Ti3Ni2Si4 (C2/m); r²SCAN; modulus of elasticity in shear: 72.8 GPa; Young's modulus: 190 GPa; Poisson's coefficient ν: 0.31; density: 5.09 g/cm^3; bulk modulus: 159 GPa; Ranganathan–Ostoja-Starzewski anisotropy index: 1.2
Eu2B5O9Br (Pnn2); r²SCAN; modulus of elasticity in shear: 50.0 GPa; Young's modulus: 123 GPa; Poisson's coefficient ν: 0.23; density: 4.55 g/cm^3; bulk modulus: 75.0 GPa; Ranganathan–Ostoja-Starzewski anisotropy index: 1.0; vs expt.: density = 4.53 g/cm³ (single crystal, measured density)